Computed values

When HgBe7S6Se2 (P3m1) is calculated with r²SCAN, the onset of strong absorption (10 per μm) is 4.054 eV, the reflectance at 589 nm is 18.55 %, the refractive index at 589 nm is 2.512, the extinction coefficient at 589 nm is 0.037, the refractive index at 193 nm is 3.591 and the extinction coefficient at 193 nm is 1.125.
When LuHfNO2 (Imma) is calculated with TASK, the onset of strong absorption (10 per μm) is 4.060 eV, the reflectance at 589 nm is 16.16 %, the refractive index at 589 nm is 2.344, the extinction coefficient at 589 nm is 0.007, the refractive index at 193 nm is 2.512 and the extinction coefficient at 193 nm is 1.155.
When Al2PN (Amm2) is calculated with r2SCAN+rVV10, the onset of strong absorption (10 per μm) is 2.710 eV, the reflectance at 589 nm is 25.40 %, the refractive index at 589 nm is 2.992, the extinction coefficient at 589 nm is 0.327, the refractive index at 193 nm is 2.290 and the extinction coefficient at 193 nm is 2.529.
We ran AM05 on antimony trifluoride (P63/mmc) and found that its onset of strong absorption (10 per μm) is 4.236 eV, its reflectance at 589 nm is 14.86 %, its refractive index at 589 nm is 2.254, its extinction coefficient at 589 nm is 0.000, its refractive index at 193 nm is 2.161 and its extinction coefficient at 193 nm is 1.991. In the lab, SbF3 (Ama2) shows a refractive index of 1.62 (at 589 nm, middle principal value).